Simulation summary

We ran DFT-HSE06 on NaLiMoCl6 in P-31c, trigonal and found that its calculated band gap is 1.31 eV.

We ran DFT-HSE06 on Be2AmSi2O7 in Pmn21, orthorhombic and found that its calculated band gap is 2.72 eV.

We ran DFT-HSE06 on CsAg2AsO4 in I-42m and found that its calculated band gap is 2.42 eV.

When Zn7Ga4Al in P-3m1, trigonal is calculated with DFT-r2SCAN, the calculated band gap is 0.00 eV.

When MnH2Cl6 in C2/c, monoclinic is calculated with DFT-HSE06, the calculated band gap is 1.70 eV.

We ran DFT-HSE06 on Zn2(O2)F4 in C2/m, monoclinic and found that its calculated band gap is 4.61 eV.

When YVRh2Bi2 in Pmn21, orthorhombic is calculated with DFT-HSE06, the calculated band gap is 0.90 eV.

When KLiZrSe3 in P21/m, monoclinic is calculated with r²SCAN+rVV10, the calculated band gap is 1.30 eV.

When KCe2Ag3S6 in C2/m, monoclinic is calculated with r²SCAN+rVV10, the calculated band gap is 0.60 eV.

When KBe2ScF8 in C2/m, monoclinic is calculated with DFT-r2SCAN, the calculated band gap is 6.57 eV.

We ran DFT-HSE06 on Ga4GeS7 in Pc and found that its calculated band gap is 3.27 eV.

Experiment gives LaPO4 (P21/c) a band gap of 8.7 eV. When LaPO4 in I41/amd is calculated with DFT-r2SCAN, the calculated band gap is 5.48 eV.

We ran r²SCAN+rVV10 on Y2OTe2 in Ibam and found that its calculated band gap is 0.19 eV.

When GdCrON in Pca21, orthorhombic is calculated with DFT-HSE06, the calculated band gap is 1.60 eV.

When Zn2InVO6 in C2/c, monoclinic is calculated with DFT-HSE06, the calculated band gap is 4.05 eV.

When BaMg3(P2O7)2 in P21/c is calculated with DFT-HSE06, the calculated band gap is 7.29 eV.

When CsRbBi2O4 in C2, monoclinic is calculated with DFT-HSE06, the calculated band gap is 3.26 eV.

We ran GW (G0W0 from r²SCAN) on SrV(PO4)2 in C2/m and found that its calculated band gap is 2.52 eV.

We ran DFT-HSE06 on KNaHg2Br6 in R-3, rhombohedral and found that its calculated band gap is 3.56 eV.

We ran DFT-HSE06 on KAgAlF6 in C2 and found that its calculated band gap is 2.57 eV.

We ran DFT-HSE06 on Li4CdZnSn2 in P-4m2, tetragonal and found that its calculated band gap is 0.00 eV.

We ran DFT-HSE06 on C16H16Cl2N4 in P-1, triclinic and found that its calculated band gap is 3.68 eV.

When BaCuZnGa2 in I-4m2, tetragonal is calculated with DFT-r2SCAN, the calculated band gap is 0.00 eV.

We ran r²SCAN+rVV10 on PbGe3Se4 in Pm, monoclinic and found that its calculated band gap is 0.94 eV.

When Tb3In5S12 in P21/m, monoclinic is calculated with DFT-HSE06 (remark: 4f levels left out), the calculated band gap is 2.39 eV.

We ran r²SCAN+rVV10 on C4H20N4O6P2Zn in P21/c, monoclinic and found that its calculated band gap is 4.58 eV.

When CuScSe2 in C2/m, monoclinic is calculated with DFT-HSE06, the calculated band gap is 1.54 eV.

We ran DFT-HSE06 on PdNbI6 in C2/m, monoclinic and found that its calculated band gap is 1.41 eV.

When C20H20I2N8 in P-1, triclinic is calculated with DFT-HSE06, the calculated band gap is 3.52 eV.

When C9H12N2O3S in P-1 is calculated with DFT-HSE06, the calculated band gap is 3.81 eV.

We ran DFT-HSE06 on BaMnPtO6 in P312, trigonal and found that its calculated band gap is 1.24 eV.

We ran DFT-r2SCAN on PuRu2Sn in Fm-3m, cubic and found that its calculated band gap is 0.00 eV.